Relaxed structures from a DFT study of the P vacancy at the In core of the 30° Shockley partial in InP (F-43m)

They can include metastable forms and reference structures, such as a clean host or a free molecule. Learned potentials proposed many of the starting structures, and made any amorphous part.

The defect in the perfect supercell (In288P287, charge -2, net moment 1 μB), relaxed in r2SCAN:
575
Lattice="21.7031 -20.4618 0 21.7031 20.4618 0 0 0 16.707" pbc="T T T"
In 26.52 -13.647 0.002
P 26.517 -11.092 0.006
In 21.703 -10.23 0
In 28.932 -10.238 0.009
P 21.705 -7.671 0.002
P 28.904 -7.689 0.022
In 16.881 -6.819 -0.001
In 24.122 -6.819 0.004
In 31.309 -6.823 0.008
P 16.886 -4.26 0
P 24.138 -4.261 0.002
P 31.434 -4.28 0.006
In 19.301 -3.408 0.002
P 12.059 -0.852 -0.001
P 26.545 -0.859 -0.001
P 19.298 -0.849 0.003
In 14.472 0.005 0.002
In 21.714 0.001 0.003
P 7.233 2.554 -0.002
P 14.47 2.561 0.004
P 21.707 2.56 0.002
In 9.645 3.412 0.002
In 16.881 3.424 0.003
In 24.123 3.407 -0.001
P 9.645 5.965 0.004
P 16.875 5.98 0.003
P 24.115 5.967 -0.002
In 12.056 6.83 0.011
In 19.286 6.836 0.002
P 12.053 9.376 0.014
P 19.28 9.39 -0.002
In 14.45 10.286 0.002
In 37.369 -3.445 2.023
In 32.622 -0.123 1.98
P 20.438 16.211 2.023
In 20.488 -17.06 2.077
P 20.493 -14.498 2.082
P 27.73 -14.498 2.09
In 15.67 -13.651 2.079
In 22.903 -13.645 2.086
P 15.672 -11.088 2.083
P 22.904 -11.086 2.09
P 30.142 -11.087 2.097
In 18.084 -10.232 2.085
In 25.318 -10.233 2.093
In 32.555 -10.217 2.098
P 10.849 -7.676 2.083
P 18.087 -7.672 2.088
P 25.31 -7.676 2.099
P 32.558 -7.671 2.094
In 13.261 -6.822 2.085
In 20.5 -6.818 2.09
In 27.724 -6.822 2.106
In 34.998 -6.842 2.125
P 6.024 -4.268 2.077
P 13.266 -4.262 2.086
P 20.508 -4.259 2.091
P 27.756 -4.268 2.093
P 34.977 -4.3 2.126
In 8.435 -3.413 2.082
In 15.679 -3.408 2.089
In 22.927 -3.411 2.09
In 30.194 -3.437 2.061
P 1.196 -0.857 2.074
P 8.44 -0.855 2.084
P 15.679 -0.85 2.09
P 22.92 -0.852 2.091
P 30.169 -0.876 2.075
P 37.366 -0.872 2.056
In 3.606 -0.008 2.08
In 10.851 0 2.088
In 18.092 0.006 2.092
In 25.34 -0.008 2.086
In 39.765 -0.014 2.064
P 32.575 2.474 2.054
P 39.783 2.55 2.075
P 3.614 2.552 2.083
P 10.853 2.556 2.09
P 18.087 2.563 2.092
P 25.327 2.553 2.087
In 6.025 3.407 2.087
In 13.265 3.415 2.094
In 20.501 3.416 2.091
In 27.746 3.395 2.079
In 34.961 3.39 2.068
P 13.264 5.968 2.097
P 20.494 5.973 2.089
P 27.734 5.958 2.083
P 34.963 5.956 2.079
In 8.44 6.822 2.093
In 15.672 6.839 2.093
In 22.907 6.823 2.087
In 30.15 6.803 2.077
P 15.66 9.391 2.09
P 22.902 9.38 2.083
P 30.142 9.367 2.08
In 25.314 10.228 2.082
In 32.552 10.226 2.081
In 18.064 10.26 2.08
P 18.05 12.816 2.054
P 25.312 12.787 2.078
In 27.723 13.635 2.079
In 20.462 13.655 2.07
In 22.858 17.044 2.057
P 38.584 -4.262 4.136
In 36.176 -0.023 4.146
In 31.373 3.364 4.137
P 24.095 16.2 4.146
In 19.284 17.044 4.148
P 21.7 -17.906 4.167
In 24.11 -17.055 4.171
P 16.878 -14.499 4.168
P 24.113 -14.496 4.174
In 19.287 -13.645 4.171
In 26.525 -13.641 4.178
P 12.055 -11.089 4.169
P 19.289 -11.085 4.174
P 26.526 -11.084 4.181
In 14.466 -10.234 4.17
In 21.701 -10.231 4.178
In 28.941 -10.228 4.184
P 14.468 -7.674 4.173
P 21.701 -7.672 4.182
P 28.942 -7.674 4.188
In 9.639 -6.823 4.17
In 16.881 -6.819 4.176
In 24.115 -6.819 4.187
In 31.364 -6.825 4.181
P 9.644 -4.264 4.171
P 16.888 -4.26 4.178
P 24.127 -4.261 4.183
P 31.351 -4.269 4.189
In 4.806 -3.416 4.16
In 12.056 -3.41 4.174
In 19.304 -3.406 4.182
In 26.549 -3.416 4.178
In 33.769 -3.429 4.171
P 4.819 -0.857 4.168
P 12.059 -0.853 4.176
P 26.545 -0.857 4.175
P 33.765 -0.87 4.151
P 40.988 -0.855 4.155
P 19.298 -0.846 4.182
In 7.23 -0.003 4.172
In 14.472 0.003 4.179
In 21.715 0.002 4.181
In 28.969 -0.02 4.162
In 43.395 -0.005 4.163
P 28.949 2.542 4.167
P 36.17 2.545 4.159
P 7.234 2.555 4.175
P 14.471 2.559 4.182
P 21.706 2.561 4.181
In 9.645 3.411 4.179
In 16.883 3.419 4.182
In 24.123 3.407 4.177
In 38.577 3.4 4.163
P 31.355 5.936 4.158
P 9.646 5.966 4.182
P 16.877 5.974 4.183
P 24.113 5.967 4.176
In 12.058 6.826 4.185
In 19.287 6.835 4.177
In 26.528 6.813 4.171
In 33.759 6.81 4.165
P 12.056 9.377 4.188
P 19.278 9.391 4.168
P 26.521 9.373 4.171
In 14.473 10.222 4.198
In 21.69 10.239 4.169
In 28.934 10.222 4.169
P 14.475 12.766 4.223
P 21.686 12.797 4.158
P 28.932 12.782 4.169
In 16.875 13.645 4.171
In 24.098 13.642 4.164
In 37.38 -3.416 6.228
P 37.378 -0.855 6.245
In 32.572 -0.012 6.242
In 39.786 -0.009 6.247
P 32.56 2.55 6.249
In 34.972 3.398 6.248
In 30.151 6.799 6.248
P 20.504 16.2 6.238
In 22.908 17.049 6.247
In 20.493 -17.055 6.256
P 20.497 -14.494 6.26
P 27.733 -14.493 6.266
In 15.673 -13.645 6.256
In 22.908 -13.641 6.263
P 15.674 -11.083 6.259
P 22.91 -11.082 6.266
P 30.146 -11.081 6.274
In 18.085 -10.23 6.263
In 25.324 -10.228 6.27
P 10.848 -7.674 6.258
P 18.087 -7.67 6.265
P 25.326 -7.671 6.272
P 32.557 -7.672 6.281
In 13.261 -6.82 6.261
In 20.5 -6.816 6.27
In 27.746 -6.821 6.278
In 34.973 -6.82 6.3
P 6.019 -4.266 6.252
P 13.265 -4.261 6.263
P 20.512 -4.257 6.271
P 27.742 -4.264 6.276
P 34.973 -4.267 6.262
In 8.431 -3.413 6.258
In 15.679 -3.407 6.266
In 22.933 -3.409 6.277
In 30.162 -3.422 6.283
P 1.204 -0.853 6.252
P 8.439 -0.855 6.261
P 22.923 -0.85 6.269
P 30.156 -0.861 6.263
P 15.679 -0.849 6.268
In 3.613 -0.002 6.257
In 10.851 0.001 6.265
In 18.092 0.01 6.271
In 25.343 -0.008 6.268
P 3.618 2.557 6.26
P 10.852 2.557 6.268
P 18.085 2.569 6.276
P 25.33 2.553 6.265
P 39.788 2.555 6.253
In 6.028 3.412 6.264
In 13.264 3.416 6.271
In 20.5 3.42 6.269
In 27.749 3.395 6.26
P 13.262 5.97 6.275
P 20.491 5.979 6.27
P 27.735 5.957 6.259
P 34.966 5.963 6.253
In 8.442 6.826 6.27
In 15.676 6.823 6.28
In 22.905 6.826 6.265
P 15.675 9.372 6.29
P 22.897 9.384 6.263
P 30.143 9.364 6.254
In 10.859 10.237 6.279
In 18.081 10.237 6.268
In 25.311 10.23 6.259
In 32.551 10.228 6.255
P 18.083 12.791 6.264
P 25.306 12.789 6.256
In 20.489 13.643 6.258
In 27.72 13.636 6.257
P 21.705 -17.902 8.345
In 24.114 -17.05 8.349
P 16.881 -14.492 8.344
In 19.292 -13.64 8.348
P 12.055 -11.081 8.343
In 14.467 -10.23 8.347
P 14.468 -7.67 8.349
In 9.64 -6.823 8.347
P 9.643 -4.264 8.347
P 38.606 -4.261 8.306
In 4.815 -3.414 8.346
P 4.823 -0.855 8.345
P 33.768 -0.851 8.335
P 40.996 -0.85 8.339
In 7.233 0 8.35
In 36.181 -0.012 8.345
P 36.174 2.555 8.338
In 31.363 3.393 8.347
In 38.582 3.407 8.342
P 31.352 5.958 8.344
In 26.531 6.814 8.348
In 33.76 6.821 8.339
P 26.523 9.374 8.346
In 28.937 10.22 8.344
P 28.933 12.781 8.344
In 24.098 13.641 8.349
P 24.108 16.2 8.344
In 19.301 17.051 8.329
In 21.699 20.461 8.342
P 24.118 -14.491 8.351
In 26.529 -13.636 8.355
P 19.294 -11.08 8.351
P 26.531 -11.079 8.358
In 21.707 -10.226 8.354
In 28.946 -10.221 8.364
P 21.709 -7.667 8.356
P 28.95 -7.667 8.367
In 16.881 -6.817 8.353
In 24.125 -6.815 8.361
In 31.372 -6.815 8.38
P 16.887 -4.258 8.354
P 24.146 -4.257 8.367
P 31.367 -4.26 8.374
In 12.055 -3.41 8.351
In 19.302 -3.405 8.357
In 26.576 -3.416 8.387
In 33.782 -3.411 8.354
P 12.059 -0.851 8.353
P 26.545 -0.856 8.36
P 19.3 -0.846 8.358
In 14.472 0.006 8.356
In 21.716 0.004 8.358
In 28.968 -0.021 8.364
P 28.949 2.544 8.352
P 7.236 2.558 8.352
P 14.471 2.563 8.36
P 21.708 2.563 8.356
In 9.647 3.416 8.356
In 16.88 3.429 8.367
In 24.125 3.409 8.353
P 9.647 5.971 8.36
P 16.871 5.987 8.382
P 24.116 5.968 8.351
In 12.059 6.834 8.364
In 19.285 6.836 8.362
P 12.058 9.386 8.372
P 19.277 9.392 8.369
In 14.473 10.242 8.379
In 21.69 10.239 8.356
P 14.467 12.79 8.394
P 21.685 12.796 8.358
In 16.875 13.646 8.356
In 20.497 -17.051 10.434
P 20.501 -14.49 10.436
P 27.736 -14.49 10.444
In 15.675 -13.638 10.432
In 22.911 -13.637 10.44
P 15.675 -11.078 10.435
P 22.915 -11.078 10.442
In 18.087 -10.226 10.438
In 25.329 -10.222 10.447
P 10.849 -7.674 10.435
P 18.089 -7.667 10.44
P 25.332 -7.665 10.447
In 13.261 -6.82 10.438
In 20.503 -6.815 10.444
P 6.025 -4.266 10.435
P 13.264 -4.261 10.439
P 20.51 -4.256 10.445
P 35.004 -4.257 10.401
In 8.435 -3.411 10.437
In 15.678 -3.407 10.442
In 22.929 -3.408 10.45
In 37.408 -3.432 10.404
P 1.207 -0.853 10.43
P 8.441 -0.853 10.438
P 37.377 -0.855 10.431
P 15.679 -0.849 10.444
P 22.922 -0.849 10.446
In 3.614 -0.001 10.434
In 10.852 0.004 10.441
In 18.092 0.007 10.446
In 25.342 -0.005 10.449
In 39.776 -0.004 10.428
P 32.567 2.539 10.432
P 3.62 2.558 10.437
P 10.855 2.561 10.444
P 18.089 2.564 10.45
P 25.33 2.556 10.443
P 39.792 2.561 10.429
In 6.03 3.414 10.441
In 13.266 3.424 10.448
In 20.502 3.418 10.446
In 27.748 3.398 10.442
In 34.966 3.419 10.42
P 20.496 5.975 10.448
P 27.736 5.96 10.437
P 34.966 5.98 10.426
In 8.445 6.832 10.449
In 22.909 6.823 10.441
In 30.151 6.805 10.437
P 22.903 9.381 10.441
P 30.143 9.368 10.435
In 25.315 10.229 10.437
In 32.553 10.227 10.435
P 25.313 12.788 10.436
In 27.725 13.636 10.434
In 20.461 13.652 10.447
P 20.48 16.209 10.438
In 22.89 17.049 10.434
P 30.149 -11.076 10.452
In 32.56 -10.203 10.462
P 32.569 -7.655 10.47
In 27.75 -6.808 10.457
In 34.994 -6.796 10.506
P 27.813 -4.253 10.47
In 30.276 -3.432 10.542
P 30.174 -0.867 10.451
In 32.597 -0.036 10.462
P 13.264 5.979 10.453
In 15.663 6.873 10.471
P 15.64 9.434 10.506
In 18.06 10.26 10.457
P 18.046 12.814 10.474
P 21.705 -17.901 12.522
In 24.113 -17.05 12.525
P 16.885 -14.481 12.52
P 24.118 -14.49 12.528
In 19.295 -13.634 12.524
In 26.53 -13.633 12.531
P 12.056 -11.086 12.523
P 19.295 -11.075 12.527
P 26.535 -11.075 12.534
In 14.468 -10.232 12.525
In 21.708 -10.225 12.53
In 28.951 -10.21 12.541
P 14.469 -7.672 12.526
P 21.709 -7.666 12.532
P 28.958 -7.655 12.537
In 9.642 -6.823 12.524
In 16.882 -6.818 12.529
In 24.125 -6.815 12.535
P 9.645 -4.264 12.525
P 16.886 -4.259 12.531
P 24.141 -4.257 12.536
In 4.811 -3.414 12.523
In 12.057 -3.409 12.528
In 19.301 -3.407 12.533
In 26.569 -3.419 12.54
P 4.822 -0.855 12.524
P 12.06 -0.851 12.53
P 26.549 -0.857 12.534
P 33.805 -0.922 12.516
P 19.298 -0.848 12.534
P 40.995 -0.848 12.512
In 7.232 0 12.526
In 14.472 0.006 12.532
In 21.714 0.002 12.534
In 28.977 -0.021 12.543
In 36.162 0.039 12.517
In 43.397 -0.002 12.516
P 28.952 2.544 12.529
P 7.237 2.558 12.529
P 14.471 2.563 12.535
P 21.708 2.561 12.534
P 36.176 2.596 12.504
In 9.648 3.419 12.532
In 16.881 3.426 12.536
In 24.124 3.408 12.531
In 31.373 3.377 12.531
In 38.588 3.419 12.517
P 31.356 5.947 12.525
P 9.652 5.975 12.537
P 16.876 5.982 12.542
P 24.116 5.968 12.53
In 12.063 6.848 12.54
In 19.287 6.838 12.536
In 26.531 6.814 12.526
In 33.762 6.814 12.522
P 12.059 9.399 12.549
P 19.279 9.392 12.537
P 26.524 9.374 12.525
In 21.69 10.239 12.529
In 28.937 10.223 12.524
P 21.687 12.795 12.527
P 28.935 12.783 12.523
In 24.097 13.641 12.524
P 24.102 16.199 12.524
In 19.23 17.05 12.525
In 31.376 -6.77 12.569
P 31.608 -4.226 12.594
P 38.522 -4.214 12.557
In 14.432 10.384 12.599
In 16.791 13.699 12.551
P 14.349 12.952 12.721
In 34.258 -3.522 12.774
In 36.852 -3.335 14.423
In 20.498 -17.043 14.61
P 20.502 -14.483 14.613
P 27.725 -14.502 14.62
In 15.673 -13.646 14.611
In 22.912 -13.635 14.616
P 15.674 -11.084 14.613
P 22.913 -11.077 14.619
P 30.131 -11.096 14.629
In 18.086 -10.23 14.616
In 25.326 -10.225 14.622
In 32.544 -10.228 14.637
P 10.85 -7.675 14.613
P 18.088 -7.67 14.618
P 25.326 -7.668 14.623
P 32.503 -7.701 14.649
In 13.262 -6.821 14.615
In 20.502 -6.817 14.62
In 27.745 -6.816 14.624
P 6.024 -4.266 14.611
P 13.265 -4.262 14.616
P 20.51 -4.259 14.621
P 27.79 -4.261 14.62
In 30.245 -3.454 14.615
In 8.435 -3.412 14.613
In 15.678 -3.407 14.619
In 22.929 -3.41 14.622
P 1.197 -0.856 14.607
P 8.44 -0.854 14.615
P 22.92 -0.851 14.622
P 30.185 -0.881 14.617
P 15.679 -0.85 14.62
P 37.388 -0.797 14.581
In 32.632 -0.081 14.616
In 3.606 -0.007 14.611
In 10.851 0.003 14.618
In 18.091 0.007 14.622
In 25.34 -0.008 14.619
In 39.783 0.01 14.596
P 32.574 2.503 14.613
P 3.613 2.552 14.614
P 10.853 2.559 14.62
P 18.087 2.564 14.623
P 25.329 2.553 14.619
P 39.797 2.575 14.604
In 6.023 3.405 14.617
In 13.264 3.421 14.623
In 20.501 3.417 14.621
In 27.748 3.397 14.616
In 34.968 3.398 14.609
P 13.261 5.975 14.627
P 20.495 5.974 14.622
P 27.736 5.959 14.614
P 34.966 5.963 14.61
In 8.432 6.818 14.623
In 22.908 6.824 14.618
In 30.151 6.804 14.612
In 15.666 6.853 14.624
P 15.658 9.406 14.631
P 22.902 9.381 14.616
P 30.144 9.367 14.612
In 25.314 10.229 14.613
In 32.553 10.226 14.612
In 18.065 10.266 14.623
P 18.048 12.815 14.617
P 25.312 12.787 14.61
In 20.456 13.649 14.61
In 27.724 13.637 14.611
P 20.466 16.204 14.603
In 22.874 17.047 14.609
In 34.718 -6.355 14.824
P 38.396 -4.206 16.517
In 34.04 -3.851 16.458
P 33.817 -1.115 16.633
In 19.14 17.034 16.639
P 21.697 -17.913 16.697
In 24.105 -17.06 16.702
P 16.876 -14.503 16.699
P 24.109 -14.501 16.705
In 19.285 -13.646 16.701
P 12.056 -11.088 16.701
P 19.29 -11.084 16.704
In 14.467 -10.234 16.702
P 14.468 -7.673 16.704
In 9.642 -6.824 16.701
P 9.645 -4.265 16.701
In 4.808 -3.416 16.698
In 12.057 -3.41 16.705
In 26.566 -3.421 16.703
P 4.819 -0.857 16.699
P 40.976 -0.862 16.684
In 7.229 -0.003 16.703
In 28.972 -0.027 16.691
In 36.137 -0.043 16.662
In 43.382 -0.016 16.694
P 28.951 2.54 16.701
P 36.162 2.533 16.696
In 31.373 3.374 16.693
In 38.569 3.392 16.692
P 31.355 5.943 16.698
In 26.529 6.814 16.702
In 33.76 6.812 16.698
P 26.524 9.374 16.701
In 21.69 10.239 16.703
In 28.936 10.222 16.699
P 14.406 12.826 16.681
P 21.685 12.795 16.695
P 28.934 12.783 16.699
In 24.095 13.639 16.696
In 16.799 13.706 16.684
P 24.1 16.197 16.691
